{"formula": "Heusler MnCo2Si", "case": "(110) face, 3.9 Å thick film", "xc": "r²SCAN+rVV10", "remark": "doubtful: it includes the strain energy of another functional's geometry", "surface formation energy [J/m^2]": 2.74}